Simulation summary

Tl3LaSc2Te6 (C2/m) | r2SCAN+rVV10 | main component Vzz of the EFG tensor at La: 2.15 ×10²¹ V/m² | La-site field-gradient asymmetry parameter: 0.80 | magnitude of the La quadrupole coupling constant: 10.7 MHz | highest nuclear quadrupole resonance frequency of lanthanum: 2.14 MHz | main component Vzz of the EFG tensor at Sc: -0.41 ×10²¹ V/m² | Sc-site field-gradient asymmetry parameter: 0.98